{"compound": "TS of the ligand exchange W(CH₃)₃Br₂(g) + Al(CH₃)₃(g) → W(CH₃)₄Br(g) + Al(CH₃)₂Br(g)", "system": "multiplicity 2, step 1 of 2", "method": "ωB97X-D3(BJ)", "Al-Br internuclear distance for the bond formed in going from reactants to products [Å]": 2.65, "Al–Br Mayer BO (bond made in the reaction)": 0.33}
{"compound": "TS of the ligand exchange SiBr₂(CH₃)₂(g) + Al(CH₃)₃(g) → SiBr(CH₃)₃(g) + Al(CH₃)₂Br(g)", "system": "singlet pathway", "method": "ωB97X-D3(BJ)", "Al···Br separation in the nascent bond [Å]": 2.38, "MBO of the forming Al–Br bond": 0.68}
{"compound": "reactant complex (RC) for the ligand-exchange reaction WH₂Br₃ + AlH₃ → WH₃Br₂ + AlH₂Br in the gas phase", "system": "doublet spin state", "method": "ωB97X-D3(BJ)", "Al-Br internuclear distance for the bond formed in going from reactants to products [Å]": 3.47, "Al–Br Mayer BO (bond made in the reaction)": 0.00}